4H-SiC in P63mc, interstitial Ir, net spin 1 μB at charge 0 and 0 μB at charge -1 by r2SCAN + one-dimensional multiphonon theory with HSE06 coupling (remark: from an extrapolated curve; other routes probably dominate; such values missed their lab check badly, and real capture can be far faster) => direct non-radiative multiphonon capture cross-section for holes at 300 K, defect initially in charge state -1 4.8e-20 cm²